First-principles data

According to PET-OMat-S+D3(BJ) (machine-learned potential), a neutral Se-on-Te antisite (site 5 of 6) in Zn7SeTe6 in R3m (42-atom cell, from the pure elements) has a formation enthalpy of -0.45 eV.
At the rev-vdW-DF2 level, Mo_Hf (q = 0) in HfMoSb in I4/mmm (30-atom cell, chemical potentials of the pure elements) (remark: doubtful: it includes the strain energy of another functional's geometry) shows a formation enthalpy of 2.00 eV.
At the GGA-PBEsol level, Zn_Cu (q = 0) in kapellasite (H6Cu3ZnO6Cl2) (36-atom cell, chemical potentials of the pure elements) shows a formation enthalpy of -1.73 eV.
According to TM, Sn_i (q = 0) in SnPtS4 in P-3m1 (36-atom cell, chemical potentials of the pure elements) (remark: doubtful: it includes the strain energy of another functional's geometry) has a formation enthalpy of 1.22 eV.
According to r²SCAN, V_Cu (q = 0) (next to 9 Cu and 3 Ge) in Cu5Ge in R32 (Cu-rich limit, 24-atom supercell) (remark: doubtful) has a formation enthalpy of 0.52 eV.
According to r²SCAN+D3(BJ)-ATM, V_Cd (q = 0) (site 5 of 6) in Cd2SeTe in Pmm2 (24-atom cell, chemical potentials of the pure elements) (remark: doubtful) has a formation enthalpy of 2.94 eV.
At the LDA level, a neutral W vacancy (site 2 of 2) in Ta2W3C5 in Amm2 (30-atom cell, from the pure elements) (remark: doubtful: it includes the strain energy of another functional's geometry) shows a formation enthalpy of 5.75 eV.
At the LDA level, a neutral Si vacancy in Sc4SiAsS2 in P2/m (32-atom cell, from the pure elements) (remark: doubtful: it includes the strain energy of another functional's geometry) shows a formation enthalpy of 1.86 eV.
According to r²SCAN+rVV10, a neutral Ti vacancy (next to 4 Cu and 8 Ti) in Ti3Cu in P4/mmm (32-atom cell, Cu-rich) has a formation enthalpy of 2.44 eV.
At the LDA level, V_Zr (q = 0) in Zr3MnAl3Si2 in P-62m (27-atom cell, chemical potentials of the pure elements) (remark: doubtful: it includes the strain energy of another functional's geometry) shows a formation enthalpy of 3.68 eV.
At the OFR2 level, B_i (q = 0) in AgZn5 in P-62m (Zn-rich limit, 36-atom supercell) (remark: doubtful: it includes the strain energy of another functional's geometry) shows a formation enthalpy of 2.62 eV.
According to HSE, O_i (q = 0) in In5Bi in R32 (In-rich limit, 24-atom supercell) (remark: doubtful: it includes the strain energy of another functional's geometry) has a formation enthalpy of -1.53 eV.
According to PET-OMat-S (machine-learned potential), a neutral Mn vacancy in Ti2MnPd9 in P4/mmm (48-atom cell, from the pure elements) has a formation enthalpy of 2.03 eV.
According to r²SCAN+rVV10, P_In (q = 0) (next to 3 As and 1 P) in In4Ga2PAs5 in C2 (36-atom cell, chemical potentials of the pure elements) has a formation enthalpy of 2.54 eV.
At the vdW-DF-cx level, Vac_S (q = 0) (site 4 of 4) in W2VSnS8 in Imm2 (24-atom cell, chemical potentials of the pure elements) (remark: doubtful: it includes the strain energy of another functional's geometry) shows a formation enthalpy of -0.33 eV.
At the PET-OMAD-S+D3(BJ) (machine-learned potential) level, a neutral Hg-on-Te antisite (3-fold site) in Cd2HgTe3 in C2 (24-atom cell, from the pure elements) shows a formation enthalpy of 1.08 eV.
According to r²SCAN+D3(BJ)-ATM, Ag_Zn (q = 0) (site 3 of 3) in Ca2AgZn4Ge3 in P-4m2 (30-atom cell, chemical potentials of the pure elements) has a formation enthalpy of 0.43 eV.
At the r²SCAN level, a neutral Mg vacancy (next to 10 Mg and 2 Zn) in Mg5Zn in R32 (48-atom cell, Zn-rich) shows a formation enthalpy of 0.86 eV.
According to r²SCAN, V_Te (q = 0) (site 4 of 7) in CdZn6Te7 in R3m (42-atom cell, chemical potentials of the pure elements) has a formation enthalpy of 3.35 eV.
According to HSE, V_Ga (q = 0) (4-fold site) in CaAg2Ga2 in P4/nmm (30-atom cell, chemical potentials of the pure elements) (remark: doubtful: it includes the strain energy of another functional's geometry) has a formation enthalpy of 0.76 eV.
At the HSE level, Sc_i (q = 0) in MgSc2HfO6 in R3 (40-atom cell, chemical potentials of the pure elements) (remark: doubtful: it includes the strain energy of another functional's geometry) shows a formation enthalpy of 4.18 eV.
At the TM level, a neutral In vacancy in InAl3P4 in P-4m2 (64-atom cell, from the pure elements) (remark: doubtful: it includes the strain energy of another functional's geometry) shows a formation enthalpy of 4.01 eV.
According to SOGGA, Sn_Zn (q = 0) in a sheet of SnZnSeTe (36-atom cell, chemical potentials of the pure elements) (remark: doubtful: it includes the strain energy of another functional's geometry) has a formation enthalpy of 0.85 eV.
According to optB88-vdW, a neutral K-on-Cs antisite in CsK2Cu3Sb2 in R-3m (32-atom cell, from the pure elements) (remark: doubtful: it includes the strain energy of another functional's geometry) has a formation enthalpy of 0.24 eV.